Simulation summary

Crystal, Case, Functional, Minimum Sb–O interatomic distance in charge state +2 [angstrom], "Distance of the Sb atom from the lattice site, charge +2 [angstrom]", Minimum Sb–O interatomic distance in charge state -2 [angstrom], "Distance of the Sb atom from the lattice site, charge -2 [angstrom]", Minimum Sb–O interatomic distance in charge state -3 [angstrom], "Distance of the Sb atom from the lattice site, charge -3 [angstrom]"
normal spinel MgAl2O4, substitutional Sb on the Al site, r2SCAN, 1.96, 0.00, 2.24, 0.01, 2.35, 0.06